[r2SCAN meta-GGA] CNi2 [I4/mcm]: mean nearest-neighbour distance = 2.069 Å, lattice parameter a = 4.700 Å, lattice parameter c = 4.708 Å, average distance from the Ni site to its 4 nearest neighbors = 2.069 Å
[r2SCAN meta-GGA] CaNiZn4 [P-6m2], on the lattice of CaNiCu4: mean nearest-neighbour distance = 2.520 Å, average first-shell bond length around the Zn site = 2.477 Å
[r2SCAN meta-GGA] O4SnSr2 [P2_1/m], on the lattice of Sr2GeO4: mean nearest-neighbour distance = 2.056 Å, average distance from the Sn site to its 4 nearest neighbors = 1.935 Å
[r2SCAN meta-GGA] AgCdCuSc [F-43m], on the lattice of ScAgCuIn: mean nearest-neighbour distance = 2.843 Å, average distance from the Cd site to its 8 nearest neighbors = 2.843 Å
[r2SCAN meta-GGA] AsGa4P2Sb [P3m1], on the lattice of Al4P2AsSb: mean nearest-neighbour distance = 2.429 Å, average distance from the Ga site to its 4 nearest neighbors = 2.472 Å
[r2SCAN meta-GGA] Ba3Lu4O9 [R3], +0.75% shear strain between [1-100] and [0001]: mean nearest-neighbour distance = 2.268 Å, shortest bond length from O to its first coordination sphere = 2.158 Å, longest O bond length in the first coordination shell = 2.362 Å
[r2SCAN meta-GGA] AgNiZn2 [P4/mmm], on the lattice of RhNiZn2: mean nearest-neighbour distance = 2.534 Å, average distance from the Ag site to its 8 nearest neighbors = 2.534 Å
[r2SCAN meta-GGA] rock-salt CdS, +3% biaxial strain in the (111) plane, other dimensions held: mean nearest-neighbour distance = 2.785 Å, shortest bond length from S to its first coordination sphere = 2.785 Å, longest S bond length in the first coordination shell = 2.785 Å
[r2SCAN meta-GGA] HfTaF6 [Fm-3m], on the lattice of HfVF6 (remark: doubtful: a missing or small moment may come from starting with too little spin, or none): mean nearest-neighbour distance = 2.023 Å, average distance from the Ta site to its 6 nearest neighbors = 2.043 Å
[DFT (PBEsol)] Mg2STe6Zn5 [R3m], on the lattice of Cd2Zn5STe6: mean nearest-neighbour distance = 2.599 Å, average distance from the Mg site to its 4 nearest neighbors = 2.742 Å
[r2SCAN meta-GGA] OSY [Cmce], on the lattice of LaSO: mean nearest-neighbour distance = 2.255 Å, average distance from the Y site to its 4 nearest neighbors = 2.357 Å
[r2SCAN meta-GGA] Rh2SnY [I4/mmm], +4.5% shear strain between [110] and [001]: mean nearest-neighbour distance = 2.819 Å, shortest bond length from Sn to its first coordination sphere = 2.815 Å, longest Sn bond length in the first coordination shell = 3.564 Å
[HSE06 hybrid DFT] Au3H3La3P2Sb [R3], on the lattice of La3Au3SbAs2H3: mean nearest-neighbour distance = 2.193 Å, average distance from the P site to its 3 nearest neighbors = 2.524 Å
[DFT (PBEsol)] Al2CrN3 [C2/m], on the lattice of Sc2CrN3: mean nearest-neighbour distance = 2.157 Å, average distance from the Al site to its 6 nearest neighbors = 2.169 Å
[r2SCAN meta-GGA] CaAuLi [Imm2], on the lattice of CaAuAg: mean nearest-neighbour distance = 2.869 Å, average distance from the Li site to its 10 nearest neighbors = 3.075 Å
[HSE06 hybrid DFT] Be3MgSeTe3 [R3m], -2.4% uniaxial strain along [0001], other dimensions held: mean nearest-neighbour distance = 2.378 Å, shortest bond length from Mg to its first coordination sphere = 2.645 Å, longest Mg bond length in the first coordination shell = 2.731 Å
[r2SCAN meta-GGA] CaKO4RbSn [P2/m], +3% biaxial strain in the (001) plane, other dimensions held: mean nearest-neighbour distance = 2.334 Å, shortest bond length from Rb to its first coordination sphere = 2.906 Å, longest Rb bond length in the first coordination shell = 3.008 Å
[r2SCAN meta-GGA] fluorite CeO2, -4.5% biaxial strain in the (110) plane, other dimensions held: mean nearest-neighbour distance = 2.257 Å, shortest bond length from O to its first coordination sphere = 2.257 Å, longest O bond length in the first coordination shell = 2.312 Å
[HSE06+D3] AgBS2 [C2/c], -3% biaxial strain in the (001) plane, other dimensions held: mean nearest-neighbour distance = 2.015 Å, shortest bond length from Ag to its first coordination sphere = 2.367 Å, longest Ag bond length in the first coordination shell = 2.367 Å
[r2SCAN meta-GGA] CuLa2LiO2S2 [P-4m2], +1.6% biaxial strain in the (100) plane, other dimensions held: mean nearest-neighbour distance = 2.392 Å, shortest bond length from O to its first coordination sphere = 2.364 Å, longest O bond length in the first coordination shell = 2.386 Å
[rVV10] Mo5S2Se6Te2 [P3m1], on the lattice of Hf5S2Se6Te2 (remark: doubtful): mean nearest-neighbour distance = 2.631 Å
[r2SCAN meta-GGA] Si2Zr [P6_422], on the lattice of TaSi2: mean nearest-neighbour distance = 2.564 Å, average distance from the Zr site to its 10 nearest neighbors = 2.699 Å
[r2SCAN meta-GGA] Rb2GaScO4 [P2/m], on the lattice of K2GaScO4: mean nearest-neighbour distance = 2.217 Å, average distance from the Rb site to its 6 nearest neighbors = 2.702 Å
[r2SCAN meta-GGA] CoGeNiSi [Pmn2_1], on the lattice of IrNiGeSi: mean nearest-neighbour distance = 2.356 Å, average distance from the Co site to its 10 nearest neighbors = 2.605 Å